Computed values

Crystal & Case & Functional & Remark & Logarithmic equilibrium constant log K at 25 °C \\
\hline
aqueous equilibrium [Ta(O2)(OH)4(H2O)]⁻ + H2O2 ⇌ [Ta(O2)2(OH)2(H2O)]⁻ + 2 H2O & ligand, in any protonation state: peroxide & r2SCAN-D4/SMD//B3LYP-D4 with 12 explicit outer waters & not checked against measurements, and ωB97M-V/SMD's mean absolute error on binding constants is 1.8 log units & 6.5 \\